Calculated properties

Calculations on hexagonal dizirconium silicide [P-62m, hexagonal] with r²SCAN yield a density of 5.88 g/cm³, a cohesive energy of 6.12 eV/atom and a states at Fermi level of 0.557 per eV per atom. Measurements on Zr2Si (tetragonal, I4/mcm) find a density of 5.99 g/cm³ (theoretical density).
With r²SCAN, we obtain for orthorhombic praseodymium trihydride [Pmmn, orthorhombic] a density of 5.65 g/cm³ and an energy above competing phases of 30 meV/atom. Experimentally, PrH3 (Fm-3m) has a density of 5.813 g/cm³ (X-ray).
With r²SCAN, we obtain for monoclinic ScGe3N5 [P2_1/m, monoclinic] a density of 4.49 g/cm³, an energy above competing phases of 188 meV/atom and a cohesive energy of 4.82 eV/atom.
With r2SCAN+U, we obtain for GdMnO3 [Pnma] a density of 7.41 g/cm³ and an energy above competing phases of -40 meV/atom.
With r2SCAN+U+rVV10, we obtain for CuCoVO4 [Imma] a density of 5.38 g/cm³ and an energy above competing phases of 21 meV/atom.
With r2SCAN+U, we obtain for monoclinic CaMnAl2O6 [C2/c, monoclinic] a density of 3.72 g/cm³ and an energy above competing phases of 49 meV/atom.
Calculations on CoHf2Se6 [R-3m] with r2SCAN+rVV10 yield a density of 7.35 g/cm³, an energy above competing phases of 178 meV/atom, a cohesive energy of 4.81 eV/atom and a states at Fermi level of 0.41 per eV per atom.
Calculations on rhombohedral V8Mn5Al3 [R3m, rhombohedral] with r²SCAN yield a density of 5.74 g/cm³, a cohesive energy of 4.25 eV/atom and a states at Fermi level of 0.79 per eV per atom.
With r²SCAN, we obtain for monoclinic Ca2SnS4 [P2_1/m, monoclinic] a density of 3.32 g/cm³, an energy above competing phases of 242 meV/atom and a cohesive energy of 4.12 eV/atom. Experimentally, Ca2SnS4 (orthorhombic, Pnma) has a density of 2.9256 g/cm³ (calculated from X-ray cell).
With r²SCAN, we obtain for rhombohedral CoAlCrBSe6 [R3, rhombohedral] a density of 5.44 g/cm³, an energy above competing phases of 86 meV/atom, a cohesive energy of 3.85 eV/atom and a states at Fermi level of 0.28 per eV per atom.
Calculations on tetragonal magnesium diphosphate [P4_2/ncm, tetragonal] with r2SCAN+rVV10 yield a density of 1.78 g/cm³, an energy above competing phases of 159 meV/atom and a cohesive energy of 5.45 eV/atom. When Mg2P2O7 (monoclinic, P21/c) is measured, the density is 3.058 g/cm³.
With r²SCAN, we obtain for BIBO (BiBO) a density of 4.93 g/cm³, an energy above competing phases of 12 meV/atom and a cohesive energy of 6.09 eV/atom. In experiments on it, the density is 5.033 g/cm³ (α, single crystal).